Simulation summary

InF3 (R-3c), (01-15) surface, ending in half a plane of In over F, from the bulk band edges; r2SCAN; electron affinity χ 6.21 eV
calcium tantalum oxynitride(100) (Pmc2$_{1}$), top layer half a plane of CaO, then O, from the bulk band edges; r2SCAN; electron affinity χ 2.50 eV
AlGa$_{3}$N$_{4}$ (Cm); r2SCAN; Al–N nearest-neighbor distance 1.89 Å; Ga–N nearest-neighbor distance 1.93 Å
GaTe$_{1-x}$Se$_{x}$ (x = 0.886) (P6$_{3}$/mmc), statistically disordered mixed crystal; HSE06; theoretical band-gap energy 1.81 eV
Al$_{4}$SiO$_{8}$ (C2/m), Si interstitial ($\mathrm{Si_{i}}$); r2SCAN with HSE06 band edges; transition level ε(4+/2+) measured from the VBM 2.95 eV; transition level ε(4+/2+) measured down from the CBM 3.68 eV; transition level ε(2+/0) measured from the VBM 4.24 eV; transition level ε(2+/0) measured down from the CBM 2.39 eV; transition level ε(0/−) measured from the VBM 5.85 eV; transition level ε(0/−) measured down from the CBM 0.78 eV
aluminum nitride, Sc-Li pair (ScAl–LiAl); PBE0; binding energy of the complex for ($\mathrm{Li_{Al}}$-$\mathrm{Sc_{Al}}$)$^{+}$ from $\mathrm{Li_{Al}}^{+}$ + $\mathrm{Sc_{Al}}^{0}$ (isolated defects minus complex) 0.06 eV; binding energy of the complex for ($\mathrm{Li_{Al}}$-$\mathrm{Sc_{Al}}$)$^{0}$ from $\mathrm{Li_{Al}}^{0}$ + $\mathrm{Sc_{Al}}^{0}$ (isolated defects minus complex) 0.10 eV; binding energy of the complex for ($\mathrm{Li_{Al}}$-$\mathrm{Sc_{Al}}$)$^{-}$ from $\mathrm{Li_{Al}}^{-}$ + $\mathrm{Sc_{Al}}^{0}$ (isolated defects minus complex) 0.08 eV; binding energy of the complex for ($\mathrm{Li_{Al}}$-$\mathrm{Sc_{Al}}$)$^{2-}$ from $\mathrm{Li_{Al}}^{2-}$ + $\mathrm{Sc_{Al}}^{0}$ (isolated defects minus complex) 0.13 eV
Al$_{2}$CaBa$_{2}$As$_{4}$ (C2/m), Al-site Mg (MgAl), growth conditions most conducive to defect formation; r2SCAN+rVV10 with HSE06 band edges; defect formation enthalpy with the Fermi energy at midgap 0.08 eV
Sr$_{2}$B$_{5}$O$_{9}$(OH)·H$_{2}$O (P1), B-site Be (BeB), 1a position with (x, y, z) = (0.35, 0.16, 0.42); HSE06; transition level ε(0/−) measured from the VBM 1.22 eV; transition level ε(0/−) measured down from the CBM 5.74 eV
C$_{7}$H$_{7}$LaN$_{2}$O$_{8}$ (P$\bar{1}$); r2SCAN+rVV10; rigid-layer exfoliation energy 41.9 meV/Å^2; interlayer spacing in the crystal 6.20 Å; nearest atom-pair distance across the interlayer gap 1.73 Å
MnTl$_{2}$I$_{2}$Br$_{2}$ (C2/m); HSE06; theoretical electronic band gap of a single layer 3.70 eV
BaSiO3 (R-3m), Ba vacancy, site 6c at 0 0 0.21, in the growth that favours it most; r2SCAN with HSE06 band edges; defect formation energy at the valence band maximum (q = +1) 3.18 eV; defect formation energy at the valence band maximum (q = -1) 4.10 eV; defect formation energy at the valence band maximum (q = -2) 5.36 eV
boron nitride (F$\bar{4}$3m), Ni interstitial migration, zinc-blende, doubly positive, unpaired electrons: 2; HSE06; E$_{mig}$ for 3D diffusion 1.55 eV
AuSr$_{2}$N (Cmcm), dilute solid solution of copper; r2SCAN (remark: it replaces Au); E$_{sol}$ at the solubility limit 0.94 eV; solute-induced volume change -0.6 Å³ per solute atom
Au$_{2}$ZnF$_{8}$(011) (P2$_{1}$/c), top layer F, then F, Au, F and F, from the bulk band edges; r2SCAN; IP 9.58 eV
tetragonal BTO, neutral O vacancy (VO), 1b site (0.5, 0.5, 0.04), under O-rich conditions; r2SCAN; defect formation energy (no ionic relaxation) 6.46 eV; change in total magnetic moment 0.0 μB
Cu$_{2}$ZnGe$_{0.125}$Sn$_{0.875}$S$_{4}$ (I$\bar{4}$2m), statistically disordered mixed crystal; HSE06; theoretical bowing parameter b of the energy gap 0.08 eV